Simulation summary

Crystal & Symmetry & Case & Theory & Remark & Hf-177 isotropic HFCC [MHz] & ¹⁷⁷Hf anisotropic hyperfine parameter b (A∥ = a + 2b) [MHz] \\
\hline
monoclinic HfO2 & P21/c & N on O's site next to Sn on Hf's site, charge +2, spin 1/2, on the O site with 3 Hf at a mean 2.08 Å, about C1 symmetry, nucleus: Hf with 7 O at 2.05 to 2.26 Å, 3.06 Å from the atom with the most spin & PBEsol on HSE06 geometries & the isotropic part lacks core polarization & 19.3 & 1.86 \\